Calculated properties

crystal  space group  case  method  remark  result
Pb4STe3  R-3m, no. 166  -  SCAN  -  theoretical min. direct gap 0.596 eV
Al4PbBaS8  P422, no. 89  +1.5% biaxial strain parallel to (100)  HSE06  -  theoretical min. direct gap 4.098 eV; elastic strain energy 2.827 meV atom⁻¹; average in-plane stress (tensile positive) 1.263 GPa
BeHg2SeTe2  P3m1, no. 156  -  r²SCAN  doubtful: the gap is so narrow that the bands may be crossed or inverted  theoretical min. direct gap 0.078 eV
SeO2  P42/mbc  -  LDA  -  theoretical min. direct gap 3.764 eV
C5H4N2O3Se2  P-1, no. 2  -  MGGAC  -  theoretical min. direct gap 2.910 eV
C4H20B4Cl2N2O6  P-1, no. 2  +2.4% strain along [010], no Poisson relaxation  HSE06+D3  -  theoretical min. direct gap 5.477 eV
Au3AsS4  Pmn21, no. 31  -  HSE06  doubtful: it relaxed to a cell whose proportions differ from the given one's by over 8%  theoretical min. direct gap 0.594 eV
Sn3Ge2Si7  P3m1  -  HSE12+SOC  -  theoretical min. direct gap 0.834 eV